Calculated properties

| crystal | symmetry | case | theory | result |
|---|---|---|---|---|
| Ba4GeBr4 | C2/m | (010) slab, 9.5 Å thick film | GAM | EA 2.29 eV |
| AlIn2 | Fddd | (010) slab, 9.7 Å thick film | r2SCAN meta-GGA | surface energy σ 0.50 J m⁻² |